Computed values

| compound | symmetry | case | method | remark | result |
|---|---|---|---|---|---|
| polar orthorhombic (Pca21) ZrO₂ with In on 6.25% of the cation sites and compensating vacancies on 1.56% of the O sites | - | Zr₃₀In₂O₆₃ SQS supercell, one configuration, matched to the polar phase's (001) plane at +2% biaxial strain, own lowest-energy orientation | r²SCAN+rVV10 | - | average effective coordination number of In 6.0; average bond length lav of In 2.196 angstrom; average effective coordination number of Zr 6.5; average bond length lav of Zr 2.151 angstrom; average effective coordination number of O 3.3; average bond length lav of O 2.153 angstrom |
| amorphous Si₃N₄ surface bearing 4.3 F nm⁻² and 4.3 NH nm⁻² | - | O atom (in O2; bonded to O) of reacted O3 (split into O (on N) and O2 (on Si)), coverage 0.86 × 10¹⁴ cm⁻² | HSE06 ΔSCF on r²SCAN+rVV10 geometries | its lab check passed, but had no case like this; one small patch, and a learned potential made the glass; the surface is metastable, as it has a lower form; other products may be lower; less sure, as electrons probably drifted into a level that the hole pulls down | binding energy Eb of the oxygen 1s level with respect to the vacuum level of the surface without adsorbates (calibrated to one measured line) 536.58 eV |
| TiO₂/ZrO₂ superlattice (rutile phase, (101) stacking) | - | 2/2 cation-layer stacking, stress-free P21/c structure, axes of ideal rutile, monodomain, clamped-cell response at 0 K | r²SCAN+rVV10 with PBEsol's Born charges and ε∞ | this method missed its lab check; undoped rutile TiO2 comes out much too soft | out-of-plane dielectric constant between fields of ±1 MV/cm 60.0; electric-field-induced polarisation along the stacking direction at 1 MV/cm 5.22 μC/cm2; stored energy density at an out-of-plane field of 1 MV/cm 2.60 J/cm³ |
| amorphous Ga-Zn oxide (Ga:Zn = 2:1) | - | Ga atom (neighbours O at 1.78, 1.87, 1.94 and 1.95 Å; nearest metal Ga at 2.84 Å; 3.63 Å from the defect) at an O vacancy (charge +2; the missing O was bonded to 3 Ga; nearest metals Ga at 2.3 Å, Ga at 2.4 Å, Ga at 2.7 Å, Zn at 2.9 Å and Ga at 3.1 Å) | LAK on r²SCAN geometries | such values missed their lab check; a learned potential made the glass; includes a lasting rearrangement of the glass | quadrupole interaction constant C_Q of the ⁷¹Ga nucleus -29.2 MHz; asymmetry parameter η of the electric field gradient tensor 0.73 |
| rutile SnO₂ | P4₂/mnm | Sn-site Ni, spin-polarized, total moment 3 μB at charge state -1 and 2 μB at charge state -2 | r2SCAN | the spin is unsure; such energies were too low in their lab check | Franck-Condon photoionization energy for electron release from charge -2 0.86 eV; vertical photoluminescence energy for hole capture at charge -2 0.92 eV |
| PdSi | Pnma | freestanding (010) thin film (t = 0.17 nm), 1 monolayer | PBEsol + non-self-consistent spin-orbit coupling on rescaled r²SCAN geometries | as cut, the layer is separate chains rather than a bonded sheet; partly reconstructed from the ideal cut | N(EF) 0.908 states/(eV atom) |
| aqueous reaction Si(OH)₂F-NHSiH₃ + H₃PO₄ + H₃O⁺ (Si–N cleavage, silicon nitride cluster model) | - | 3 more waters included explicitly, 1 mol dm⁻³ etchant with its components already associated, proceeds associatively | ωB97M-V/SMD//B3LYP-D4 | this method missed its lab check | electronic energy of the entrance-channel complex relative to the separated-reactant asymptote -47.8 kJ/mol; relative electronic energy of TS1 (Si–O bond forming, separated reactants = 0) -49.4 kJ/mol; electronic energy of INT (adduct) relative to infinitely separated reactants -72.3 kJ/mol; electronic energy of the second transition state (Si–N bond breaking with 2 hydrogen transfers) with respect to the isolated reactants -54.7 kJ/mol; relative electronic energy of the product complex (separated reactants set to zero) -116.6 kJ/mol |
| bare hexagonal La2O3(0001) | - | O atom (bonded to C, and to La of the surface; accepting an H bond from O) of intact adsorbed acetylacetone (enol), coverage 0.83 per nm² | HSE06 ΔSCF on r²SCAN+rVV10 geometries | not checked against measurements; at best metastable, as a reacted form is lower; a little less sure, as it converged slowly | ΔBE(O 1s) relative to gas-phase acacH (O bonded to C) -1.85 eV |
| the reaction CHCHCCC* → CHCHC* + C2* on Al/Cu-terminated η2-CuAl(001) (axes b < c < a) | - | - | harmonic transition-state theory on rev-vdW-DF2 | this method missed its lab check on barriers; the surface itself rearranges | log10 kf(200 °C) in s⁻¹ -2.5; log10 kf(300 °C) in s⁻¹ 0.2; log10 kf(400 °C) in s⁻¹ 2.1; log₁₀(k_−1/s⁻¹), reverse step, per site with θ = 1 for each reacting adsorbate, T = 300 °C 7.9 |
| bare Co(0001) | - | intact adsorbed AlMe2Cl, coverage 1.19 per nm² | r²SCAN on r²SCAN+rVV10 geometries | partly dissociated, with a bond stretched by over 18%; at best metastable, as a reacted form is lower | work function with the adsorbate present 4.46 eV |
| gas-phase dissociative ionization e⁻ + P(NMe2)3 → P(NMe2)2⁺ + NMe2 + 2 e⁻ | - | - | CCSD(T)//ωB97X-D3(BJ) | not checked against measurements | thermochemical threshold at 0 K 8.44 eV |
| OH⁻-mediated Si–Ge bond scission in the SiGe model cluster SiH₂(GeH₃)-GeH₃ in water | - | etchant 1 mol dm⁻³, 1 additional explicit solvent water, associative mechanism | r²SCAN-D4/SMD//B3LYP-D4 | this method missed its lab check; with so few waters the separated reactants lie too high, so the etchant seems too reactive | Gibbs free energy of the product complex relative to the separated reactants at 25 °C -66.8 kJ/mol |
| vacant O site near the interface of SiO₂ on the (001) surface of Si₀.₇₅Ge₀.₂₅ strained to Si | - | 2.0 Å into the amorphous SiO2 from interface 1, total charge 0, reaction: Si-Si + NH3 → Si-NH2 + H-Si | r²SCAN+rVV10 | one path at one site in one model; an end point may not be fully relaxed; may include a change elsewhere in the stack; more than one step, with one saddle converged; not checked against measurements | ΔETS vs. neutral site + NH₃(g) 0.61 eV |
| bare monoclinic HfO2(001) | - | surface Hf atom (bonded to 4 O, and to Cl of the adsorbate; 0.9 Å below the adsorbate-free surface's top heavy atom) beside intact adsorbed SiMe3Cl, coverage 0.95 per nm² | PBEsol ΔSCF on r²SCAN+rVV10 geometries | its lab check passed, but had no case like this; the surface is metastable, as it has a lower form; its calibration, in a metal, may not carry over; at best metastable, as a reacted form is lower; a bond of the surface opens; less sure for a transition metal in a compound | binding energy Eb of the hafnium 4f7/2 level with respect to the vacuum level of the surface without adsorbates (calibrated to one measured line) 22.02 eV |
| amorphous oxide with a metal composition of In:Ga:Zn = 5:1:3 | - | O atom (bonded to 4 In; 3.28 Å from the defect) at interstitial H (charge +1; as a hydroxyl; nearest metals Ga at 2.5 Å, In at 2.6 Å, In at 2.6 Å, In at 2.9 Å and In at 3.1 Å) | r2SCAN | such values missed their lab check; a learned potential made the glass | ¹⁷O quadrupolar coupling constant C_Q 2.25 MHz; asymmetry parameter η of the electric field gradient tensor 0.35 |
| reaction Ru(cymene)(chd)* → Ru(chd)* + cymene* on Ru(0001) precovered with 3.8 NH per nm² | - | 1.59 nm² cell, chd: 1,3-cyclohexadiene, cymene: p-cymene | rev-vdW-DF2 | this method missed its lab check on clean surfaces' barriers; any barrier to entering the layer is left out; DFT didn't follow the whole path; the saddle is mainly another motion than the bond's breaking | transition-state level on the energy profile, with the gas-phase reactant as zero -0.04 eV |
| monoclinic ZrO₂ | - | defect pair of Zr-site Mg and Zr-site Ta, lowest-energy structure taken separately for each charge | DD-r²SCAN | not checked against measurements | lowest principal value of the elastic dipole tensor for q = -1, EF = E_VBM (positive = expansive) -10.0 eV; intermediate principal component of the defect elastic dipole in charge state -1, Fermi energy at the valence-band maximum, positive for a defect that expands the host -4.1 eV; highest elastic dipole principal value for the defect with charge -1, Fermi level at the top of the valence band (expansion positive) -2.6 eV |
| amorphous gallium-zinc oxide (5:1 Ga:Zn) | - | Ga atom (bonded to 4 O; 3.10 Å from the defect) at an O vacancy holding one H (charge -1; as H on metal; the missing O was bonded to 3 Ga; nearest metals Ga at 1.8 Å, Ga at 1.8 Å, Ga at 1.9 Å, Zn at 3.6 Å and Ga at 3.6 Å) | HSE06 on r²SCAN geometries | such values missed their lab check; a learned potential made the glass; metals trap two of the electrons | quadrupole interaction constant C_Q of the ⁷¹Ga nucleus -10.9 MHz |
| Si(100)-(2×1), with one H on each dimer atom | - | etch step (*Si)2(*SiH)SiH + F2(g) → (*Si)2SiHF + *SiHF (F2 breaking the Si-Si dimer bond; biaxially strained by +2%), 1.23 nm² cell | r²SCAN+rVV10 | - | d(Si–F), shorter of the two new bonds, product 1.60 angstrom; Si-F bond length formed in the reaction, product geometry, longer of two 1.60 angstrom |
| W substituting for Sc at the coincidence interface of Al3Sc(111) with N-terminated WC-type TaN(0001) | - | one solute atom per 0.87 nm², matched at 1:4 surface cells, rotated by 0°, TaN strained by -1.6% and -1.6% | RPBE | not checked against measurements; an idealized interface, with no sites tried inside the TaN | lowest segregation energy, referenced to a substitutional site in bulk Al₃Sc (negative values favour segregation) -0.37 eV |
| zinc-blende BN | - | B-site Co, charge 0, spin 1, about Cs symmetry, nucleus: B with 4 N at 1.55 to 1.58 Å, 2.58 Å from the atom with the most spin, mean of 2 alike | r²SCAN on HSE06 geometries | - | CQ(¹¹B) -0.22 MHz; spin density integrated over the atom's Voronoi cell 0.003 electrons |
| InP | - | defect pair of an interstitial H atom and an interstitial H atom, charge 0, D2d symmetry, local vibrational mode: the 2nd highest of 3, mainly a rattling of the whole H2 molecule, 2-fold degenerate | HSE06 at r²SCAN's lattice | - | harmonic vibrational frequency (64-site supercell, single k-point) 708 1/cm |
| wurtzite ZnO(101̄0) bearing 11.9 F per nm² after fluorination | - | surface Zn atom (bonded to 2 F and 2 O, and to Cl of the adsorbate; 1.3 Å below the adsorbate-free surface's top heavy atom) beside reacted TiCl4 (split into Cl3Ti (on F, O and Zn) and Cl (on Zn)), coverage 0.75 × 10¹⁴ cm⁻² | HSE06 ΔSCF on r²SCAN+rVV10 geometries | its lab check passed, but had no case like this; the surface is metastable, as it has a lower form; its calibration, in a metal, may not carry over; other products may be lower | binding energy Eb of the zinc 2p3/2 level with respect to the vacuum level of the surface without adsorbates (calibrated to one measured line) 1028.80 eV |
| amorphous indium-gallium oxide (1:2 In:Ga) | - | O atom (neighbours Ga at 1.84 Å (which has 5 O), Ga at 1.93 Å (5 O), Ga at 2.07 Å (5 O)), non-defective cell, melt-quench realization 1, spectrum broadened by 1 eV, photon energies calibrated using the experimental ZnO peak | r²SCAN with a full core hole | not checked against measurements; a learned potential made the glass | O K-edge XAS peak cross-section (1st of 3 peaks) 0.99 Mb; O K-edge XAS peak cross-section (peak 2 of 3) 1.08 Mb; σ_peak (O K-edge XAS, peak 3 of 3) 0.38 Mb |